Ni substitutional at the Mo site of freestanding single-layer 2H-MoSe2 / DFT-HSE06 (remark: such sites, shapes and spins missed their lab check) / d(Ni–Se) to the nearest neighbour at q = -2 2.30 Å / net Bader charge of Ni in the -2 charge state 0.38 e